Simulation summary

crystal, space group, system, functional, energy relative to the unstrained structure [meV per atom], uniaxial stress (tension positive) [GPa]
ordered MgS0.25Se0.75, Pm-3m, -0.5% uniaxial strain along [001], PBEsol, 0.189, -0.602